Compound & Space group & Functional & Result \\
\hline
GaB₂NAs₂ & #156 & HISS & calculated minimum direct energy gap 1.385 eV \\
Ir2SnB2 & I4/mmm & DFT (PBEsol) & heat of formation -0.11 eV atom⁻¹ \\